Simulation summary

H3PO4-assisted Si-N hydrolysis step in aqueous etching of SiCN (modeled by the SiF3-N(CH3)SiH3 cluster), 1 M etchant, 3 more waters treated explicitly, associative channel by LC-ωPBE-D3(BJ)/SMD//B3LYP-D4 (remark: this method missed its lab check) → Gibbs energy of the reactant complex relative to the separated reactants (25 °C) 25.2 kJ/mol, Gibbs energy of the first transition state relative to the separated reactants (Si-O forms, 25 °C) 32.9 kJ/mol, Gibbs energy of the first intermediate relative to the separated reactants (adduct, 25 °C) 8.4 kJ/mol, Gibbs energy of the second transition state relative to the separated reactants (2 H transfers, 25 °C) 28.2 kJ/mol, Gibbs energy of the second intermediate relative to the separated reactants (adduct, 25 °C) -22.9 kJ/mol, Gibbs energy of the third transition state relative to the separated reactants (Si-O forms, 25 °C) -0.8 kJ/mol
splitting of Si(OSiH3)3-OSiH3 (model cluster for SiO2) at its Si–O bond by the OH⁻ anion together with the N(CH3)4⁺ cation in aqueous medium, 1 M pre-complexed etchant, +3 explicit H2O, associative route by ωB97M-V/C-PCM//B3LYP-D4 (remark: this method missed its lab check) → Gibbs energy barrier at 25 °C (largest rise from the reactants or any minimum reached first) 48.3 kJ/mol, log10 of the Eyring rate per bond in s⁻¹ (25 °C, 1 mol/L of preassociated etchant) 4.3
low-density a-InGaZnO4 model with ρ = 5.53 g·cm⁻³, O atom (bonded to 1 In and 3 Zn; 3.71 Å from the defect) at interstitial H (charge +1; as a hydroxyl; nearest metals Zn at 2.4 Å, Ga at 2.7 Å, Zn at 2.8 Å, Ga at 2.8 Å and Zn at 2.9 Å) by r2SCAN meta-GGA (remark: such values missed their lab check; a learned potential made the glass) → quadrupole coupling C_Q of ¹⁷O 2.95 MHz, field-gradient asymmetry η 0.13
rutile titanium dioxide, Co at the Ti position (Co(Ti)), charge +1, spin 1, about C1 symmetry, nucleus: O with 3 Ti at 1.94 to 1.98 Å, 2.83 Å from the atom with the most spin by HSE06 hybrid DFT (remark: this charge is never the stable one) → principal ¹⁷O hyperfine value (smallest in size) -0.29 MHz, principal ¹⁷O hyperfine value (middle in size) -0.39 MHz, principal ¹⁷O hyperfine value (largest in size) -4.98 MHz, core-polarization part of the isotropic ¹⁷O hyperfine coupling 1.18 MHz
Si at the Mo/TaN coincidence phase boundary, (110) plane of Mo against the N-terminated (0001) plane of WC-type TaN, one impurity atom per 1.05 nm², near-coincidence match of 15:14 surface cells, in-plane rotation 0.4°, misfit accommodated by straining TaN 1.4% and -0.7% by DFT (PBEsol) (remark: not checked against measurements; an idealized interface, with no sites tried inside the TaN) → segregation energy from a substitutional site in bulk Mo (negative if bound) (most stable site) -0.26 eV
perovskite (BaTiO3)_8 containing 6 Ba-site Ca and 6 Ti-site Hf, one quasi-random structure, cell and atomic positions fully optimized by DFT (PBEsol) (remark: not checked against measurements; the perovskite cell's tilts and polarity may come from its cation order) → energy relative to 0.25 perovskite BaTiO3 + 0.75 perovskite CaHfO3 135.4 meV per formula unit
gas-phase reaction MoH2Cp2 + Si(NH2)4 → MoH2(NH2)Cp + Si(NH2)3(cyclo[CHCHCHCHCH]), second reactant: a molecular model of an amino group; surface modeled: silicon nitride by ωB97X-D3(BJ) (remark: another of the model's groups binds in the highest saddle, which may lie too low) → activation entropy at 298 K and 1 bar (from separated reactants, singlet path) -184.0 J/(mol K), zero-point contribution to the activation enthalpy (from separated reactants, singlet path) 7.7 kJ/mol
reaction Al(N(CH3)2)3* → Al(N(CH3)2)2* + N(CH3)2* on Al-terminated RuAl(100) precovered with 1.9 chd per nm², 1.61 nm² cell, chd: 1,3-cyclohexadiene by RPBE//rev-vdW-DF2 (remark: the layer rearranges into a higher form than its reference, and a lower one may exist) → energy of the transition state relative to the gas-phase reactant 1.81 eV, energy of the transition state less that on the clean surface, both relative to the gas 2.32 eV